{"formula": "Cs2PbF6", "sg": "P-3m1", "case": "neutral Pb interstitial, 27-atom cell, from the pure elements", "xc": "vdW-DF-cx", "remark": "doubtful: it includes the strain energy of another functional's geometry", "formation enthalpy [eV]": -1.10}